With DFT-HSE06, we obtain for a film, in (101) orientation, of intermetallic Ti₂Pd (slab thickness of about 12 Å) a work function Φ of 3.19 eV.

With DFT-HSE06, we obtain for chalcopyrite ZnSiP₂ a calculated largest eigenvalue gap in the neighborhood of the Fermi level of 2.028 eV and a calculated HOMO-LUMO gap of 2.028 eV. Experimentally, ZnSiP2 (I-42d) has a band gap of 2.1 eV (chalcopyrite).

Calculations on a neutral beryllium monovacancy in beryllium indium aluminum selenide (BeInAlSe₄) (I-4, No. 82) (56-atom supercell) with evGW0@PBEsol yield a calculated largest eigenvalue gap in the neighborhood of the Fermi level of 1.769 eV and a calculated HOMO-LUMO gap of 1.769 eV.

Calculations on Br substituting for Te in Hf6NiTe2 (P31m) (1 in 6) with HSEsol yield a density of states within about 0.4 eV of the Fermi energy of 0.500 states/eV per atom.

Calculations on TaMo₃Se₆Te₂ (Cm, No. 8) with HSE06+D3(BJ) (remark: doubtful: it includes the strain energy of another functional's geometry) yield an E_f of -0.64 eV atom⁻¹.

Calculations on strontium oxide (SrO₂) (Immm, No. 71) with GW (G0W0 from r²SCAN) yield a calculated minimum direct band gap of 5.269 eV.

With DFT-r2SCAN, we obtain for a neutral hafnium monovacancy in hafnium iridium boride (HfIr₃B₄) (P-3, No. 147) (48-atom supercell) an average outward displacement of the defect's nearest neighbors of -0.059 angstrom and a largest host-atom relaxation distance of 0.143 angstrom.

With DFT-PBEsol, we obtain for magnesium antimonide (Mg₅Sb) (Cmmm, No. 65) a density of states within about 0.4 eV of the Fermi energy of 0.403 states/eV per atom.

With PBEsol+DMFT, we obtain for C substituting for O in Ni2SiO4 (Fd-3m) (3.12% C) a maximum long-time d-shell magnetic moment in the paramagnetic phase of 1.877 Bohr magnetons and a largest instantaneous d-electron local moment of 1.909 Bohr magnetons.

With DFT-r2SCAN, we obtain for Sr₇CaSb₂As₂ (C2, No. 5) (middle impurity pair) a d_min(Ca–Ca) of 5.229 angstrom.

Calculations on Co2ZnAl3 (P4/mmm) with r²SCAN+rVV10 yield an E_f of -0.35 eV atom⁻¹.

Calculations on barium on the rubidium site (site 1 of 2) in rubidium indium bismuth bromide (Rb₂InBiBr₆) (R3, No. 146) (1 out of 6) with PBEsol+SOC (remark: doubtful) yield a cell spin magnetic moment of 0.386 Bohr magnetons, a maximum local spin moment of 0.130 Bohr magnetons and a largest absolute orbital contribution to an atom's magnetic moment of 0.174 Bohr magnetons.

With DFT-HSE06, we obtain for double perovskite Sr₂LuNbO₆ a calculated bandgap energy of 4.94 eV.

Calculations on the intermetallic Ag₃Sn (100) surface (I4/mmm, No. 139) (d_slab = 6.3 Å) with DFT (LDA) yield a work function Φ of 4.62 eV.

With MS0, we obtain for hafnium zirconium tin nitride (HfZr₃Sn₂N₂) (P3m1, No. 156) (remark: doubtful) a density of states within about 0.4 eV of the Fermi energy of 0.459 states/eV per atom.

Calculations on a neutral H interstitial in MoNiB2 (P21/m) (32-atom cell, from the pure elements) with DFT-PBEsol yield a formation enthalpy of 0.91 eV.

Calculations on the (100) face of magnesium lanthanum indium silicide (Mg₂LaInSi) (I4mm, No. 107) (d_slab = 8.8 Å) with DFT-r2SCAN yield a mean nearest-neighbour distance of 2.791 angstrom, a film thickness t from the outermost nuclear positions of 7.035 angstrom and a closest atom–atom distance of 2.589 angstrom.

Calculations on the intermetallic Co₂PtNi₂ (110) surface (I4/mmm, No. 139) (d_slab = 5.5 Å) with HSE03 yield a calculated bandgap energy of 0.00 eV.

Calculations on tin on the indium site (site 1 of 2) in indium telluride (In₃Te₄) (R-3m, No. 166) (1 out of 12) with rVV10 (remark: doubtful) yield a density of states within about 0.4 eV of the Fermi energy of 0.325 states/eV per atom.

With DFT-r2SCAN, we obtain for AgIn₂PTe₂ (I-4m2, No. 119) a second-order elastic constant C44 of 22.25 GPa, a Poisson's ratio (Voigt–Reuss–Hill average) of 0.337, a polycrystalline longitudinal elastic wave velocity vl of 3.641 km s⁻¹, a shear sound speed (polycrystalline) of 1.804 km s⁻¹ and a Debye characteristic temperature from elastic data of 191.9 K.

Calculations on an atomically thin sheet of SnPt₂S₂Se₄ (C2/m, No. 12) (1 monolayer) with TM yield a CBM depth below vacuum of 4.42 eV.

Calculations on Zr₂SiGeO₈ (I-4m2, No. 119) with BLYP yield an E_f of -2.95 eV atom⁻¹.

Calculations on the intermetallic TaCu₂Al (110) surface (P4mm, No. 99) (d_slab = 9.9 Å) with DFT (LDA) (remark: doubtful: it includes the strain energy of another functional's geometry) yield a γ_surf of 2.24 J m⁻².

With DFT-r2SCAN, we obtain for the (010) face of titanium molybdenum cobalt silicide (Ti₃MoCo₂Si₃) (Amm2, No. 38) (d_slab = 5.4 Å) a work function Φ of 3.88 eV.